Calculated properties

P on Si's site next to P on Si's site in Si2N2O (Cmc21) (charge -1, spin 1/2, about C1 symmetry, nucleus: P with 3 N at 1.53 to 1.69 Å and 1 O at 1.59 Å, part of the defect, 4.84 Å from the atom with the most spin) was studied in r²SCAN on HSE06 geometries (remark: this charge is never the stable one), where its atomic spin population (Voronoi partitioning) equals 0.000 electrons.

Fe incorporated on the Ga sublattice neighboring Ca incorporated on the Ga sublattice in beta-Ga2O3 (charge -1, spin 5/2, on the Ga site with 6 O at a mean 2.00 Å and the Ga site with 6 O at a mean 2.00 Å, about C1 symmetry, nucleus: Fe with 6 O at 1.88 to 2.13 Å, part of the defect and with the most spin) was studied in r²SCAN on HSE06 geometries, where its atomic spin population (Voronoi partitioning) equals 4.173 electrons.

Within DD-PBE0 on HSE06 geometries, interstitial Ni neighboring substitutional Se in diamond cubic Si (Fd-3m) (charge +1, spin 1/2, about Cs symmetry, nucleus: Ni with 5 Si at 2.31 to 2.41 Å and 1 Se at 2.43 Å, part of the defect, 4.6 Å from the atom with the most spin) (remark: probably depends on the cell's size) is found to have an atomic spin population (Voronoi partitioning) of 0.077 electrons.

A Ga antisite on the As site neighboring C incorporated on the As sublattice in ZB GaAs (charge 0, spin 1/2, about Cs symmetry, nucleus: Ga with 4 As at 2.45 to 2.46 Å, 6.17 Å from the atom with the most spin, mean of 2 alike) was studied in HSE06 hybrid DFT (remark: probably depends on the cell's size), where its atomic spin population (Voronoi partitioning) equals 0.017 electrons, its Ns↑ − Ns↓ in the atom's PAW sphere equals 0.001 electrons, its l = 1 component of the spin population in the atom's PAW sphere equals 0.013 electrons and its d-orbital spin population in the atom's PAW sphere equals 0.003 electrons.

Within r²SCAN on HSE06 geometries, Cu on Si's site in 3C-SiC (F-43m) (3C polytype, charge +1, spin 1, about C3v symmetry, nucleus: Cu with 4 C at 2.00 to 2.03 Å, part of the defect and with the most spin) is found to have an atomic spin population (Voronoi partitioning) of 0.433 electrons.

Within DD-PBE0 on HSE06 geometries, Ta incorporated on the Hf sublattice neighboring La incorporated on the Hf sublattice in ordered Hf0.5Zr0.5O2 (Pc) (polar orthorhombic phase, Hf and Zr in alternate (001) planes, charge -1, spin 1/2, about C1 symmetry, nucleus: Zr with 7 O at 2.04 to 2.26 Å, 3.45 Å from the atom with the most spin) is found to have an atomic spin population (Voronoi partitioning) of 0.012 electrons.

Ge incorporated on the P sublattice in cubic InP (F-43m) (charge 0, spin 1/2, about C1 symmetry, nucleus: In with 3 P at 2.54 to 2.57 Å and 1 Ge at 2.70 Å, 2.7 Å from the atom with the most spin) was studied in PBEsol on HSE06 geometries (remark: sensitive to the k-mesh), where its atomic spin population (Voronoi partitioning) equals 0.069 electrons.

Mg on C's site next to Si on C's site in C (Fd-3m) (charge +1, spin 1/2, about Cs symmetry, nucleus: Si with 3 C at 1.82 Å and 1 Mg at 2.23 Å, part of the defect, 2.38 Å from the atom with the most spin) was studied in DD-PBE0 on HSE06 geometries (remark: probably depends on the cell's size), where its atomic spin population (Voronoi partitioning) equals 0.001 electrons.

Within HSE06 hybrid DFT, Os incorporated on the Si sublattice in β-Si3N4 (charge +2, spin 1, about Cs symmetry, nucleus: Si with 4 N at 1.71 to 1.80 Å, 3.26 Å from the atom with the most spin, mean of 2 alike) (remark: the ground state is unsure) is found to have an atomic spin population (Voronoi partitioning) of 0.011 electrons, a Ns↑ − Ns↓ in the atom's PAW sphere of 0.001 electrons, a l = 1 component of the spin population in the atom's PAW sphere of 0.003 electrons and a d-orbital spin population in the atom's PAW sphere of 0.004 electrons.

A vacancy on the Y sublattice neighboring Ge incorporated on the Y sublattice in cubic Y2O3 (charge -1, spin 1/2, on the Y site with 6 O at a mean 2.28 Å and the Y site with 6 O at a mean 2.28 Å, about C1 symmetry, nucleus: Y with 6 O at 2.20 to 2.49 Å, 2.21 Å from the atom with the most spin) was studied in DD-PBE0 on HSE06 geometries (remark: this charge is never the stable one), where its atomic spin population (Voronoi partitioning) equals -0.011 electrons.

Within PBEsol on HSE06 geometries, Mn on Sn's site in rutile SnO2 (P42/mnm) (charge +1, spin 2, about C2v symmetry, nucleus: Sn with 6 O at 2.02 to 2.25 Å, 3.94 Å from the atom with the most spin, mean of 2 alike) is found to have an atomic spin population (Voronoi partitioning) of -0.004 electrons.

Substitutional Cd in Ge-I (at the measured lattice, charge 0, spin 1, about C3v symmetry, nucleus: Ge with 3 Ge at 2.41 to 2.44 Å and 1 Cd at 2.57 Å, with the most spin, mean of 3 alike) was studied in HSE06 hybrid DFT (remark: probably depends on the cell's size; sensitive to the k-mesh), where its atomic spin population (Voronoi partitioning) equals 0.184 electrons, its Ns↑ − Ns↓ in the atom's PAW sphere equals 0.008 electrons, its l = 1 component of the spin population in the atom's PAW sphere equals 0.103 electrons and its d-orbital spin population in the atom's PAW sphere equals 0.003 electrons.

Within r²SCAN on HSE06 geometries, W incorporated on the Hf sublattice neighboring Sr incorporated on the Hf sublattice in monoclinic HfO2 (P21/c) (charge +1, spin 1/2, about C1 symmetry, nucleus: Hf with 7 O at 2.02 to 2.24 Å, 3.08 Å from the atom with the most spin) (remark: this charge is never the stable one) is found to have an atomic spin population (Voronoi partitioning) of -0.005 electrons.

Within DD-PBE0 on HSE06 geometries, Zn incorporated on the In sublattice neighboring Mg incorporated on the In sublattice in bixbyite In2O3 (charge -1, spin 1/2, on the In site with 6 O at a mean 2.18 Å and the In site with 6 O at a mean 2.19 Å, about C1 symmetry, nucleus: In with 6 O at 2.13 to 2.25 Å, 4.8 Å from the atom with the most spin) (remark: this charge is never the stable one) is found to have an atomic spin population (Voronoi partitioning) of 0.000 electrons.

A vacancy on the N sublattice neighboring Y incorporated on the Al sublattice in wurtzite AlN (charge -1, spin 1, about Cs symmetry, nucleus: Y with 4 N at 2.20 to 2.89 Å, part of the defect and with the most spin) was studied in PBEsol on HSE06 geometries (remark: the ground state is unsure), where its atomic spin population (Voronoi partitioning) equals 0.467 electrons.

Tc incorporated on the Zr sublattice in m-ZrO2 (charge 0, spin 3/2, about C1 symmetry, nucleus: Zr with 7 O at 2.05 to 2.26 Å, 3.19 Å from the atom with the most spin) was studied in r²SCAN on HSE06 geometries, where its atomic spin population (Voronoi partitioning) equals 0.004 electrons.

Within DD-PBE0 on HSE06 geometries, Mg on Ga's site next to O on P's site in zinc-blende GaP (F-43m) (charge -1, spin 1/2, about Cs symmetry, nucleus: P with 4 Ga at 2.36 to 2.38 Å, 2.38 Å from the atom with the most spin) is found to have an atomic spin population (Voronoi partitioning) of 0.045 electrons.

Co incorporated on the Hf sublattice in HfSiO4 (I41/amd) (charge -3, spin 1, about C2v symmetry, nucleus: Hf with 8 O at 2.00 to 2.36 Å, 3.4 Å from the atom with the most spin, mean of 2 alike) was studied in r²SCAN on HSE06 geometries, where its atomic spin population (Voronoi partitioning) equals -0.013 electrons.

Within HSE06 hybrid DFT, Cr incorporated on the La sublattice in hexagonal La2O3 (P-3m1) (charge -2, spin 5/2, about C1 symmetry, nucleus: La with 8 O at 2.35 to 2.92 Å, 5.52 Å from the atom with the most spin) (remark: this charge is never the stable one; the ground state is unsure) is found to have an atomic spin population (Voronoi partitioning) of 0.004 electrons, a d-orbital spin population in the atom's PAW sphere of 0.002 electrons and a f-electron spin density integrated over the atomic PAW sphere of 0.001 electrons.

Within PBEsol on HSE06 geometries, Ag incorporated on the Ti sublattice in tetragonal SrTiO3 (charge -1, spin 1, about C1 symmetry, nucleus: Ag with 6 O at 2.07 to 2.09 Å, part of the defect and with the most spin) (remark: some of the distortion may be the host's own) is found to have an atomic spin population (Voronoi partitioning) of 0.763 electrons.

Within DD-PBE0 on HSE06 geometries, Pt incorporated on the Zn sublattice in wurtzite ZnO (charge -1, spin 1/2, about Cs symmetry, nucleus: Zn with 4 O at 1.98 to 1.99 Å, 2.85 Å from the atom with the most spin, mean of 2 alike) is found to have an atomic spin population (Voronoi partitioning) of 0.026 electrons.

Within PBEsol on HSE06 geometries, Au incorporated on the Si sublattice in zinc-blende Si0.5Ge0.5 (F-43m) (an ordered alloy, charge 0, spin 1/2, about Cs symmetry, nucleus: Ge with 3 Si at 2.38 to 2.41 Å and 1 Au at 2.51 Å, with the most spin, mean of 2 alike) (remark: not the lowest state that a search found; the ground state is unsure; sensitive to the k-mesh) is found to have an atomic spin population (Voronoi partitioning) of 0.126 electrons.

Zr incorporated on the Si sublattice neighboring S incorporated on the O sublattice in alpha-quartz SiO2 (P3221) (charge +3, spin 1/2, about C1 symmetry, nucleus: Si with 3 O at 1.59 Å and 1 S at 2.34 Å, 2.34 Å from the atom with the most spin) was studied in DD-PBE0 on HSE06 geometries, where its atomic spin population (Voronoi partitioning) equals -0.002 electrons.